First-principles data

DFT (r2SCAN) gives a pair made of Al at the Ga position and Si at the Ga position in wurtzite GaN (charge +1, Cs symmetry, local vibrational mode: the 8th highest of 9 found about its light atoms, in a phonon gap) (remark: further local modes may be missing) a fractional contribution of the defect's aluminum atom to the kinetic energy of the mode of 0.43, a fractional contribution of the defect's silicon atom to the kinetic energy of the mode of 0.07, a mode kinetic energy fraction on N at 1.88 Å from the defect's Al of 0.05, a mode kinetic energy fraction on N at 1.90 Å from the defect's Al of 0.04 and a vibration angle of the defect's Al atom with respect to the c-axis of 47 degrees.

DFT (r2SCAN) predicts that a pair made of Ti at the Si position and an O interstitial defect in 4H-SiC (4H polytype, charge +1, Cs symmetry, local vibrational mode: the 2nd highest of 2, mostly of atoms other than the defect's O) (remark: may lie within the host's longitudinal optical band) has a fraction of the mode's kinetic energy on a C atom 1.37 Å from the defect's O atom of 0.68, a fraction of the mode's kinetic energy on a nearby Si atom (larger contribution of 2 such atoms) of 0.10 and a fraction of the mode's kinetic energy on a nearby Si atom (smaller contribution of 2 such atoms) of 0.10.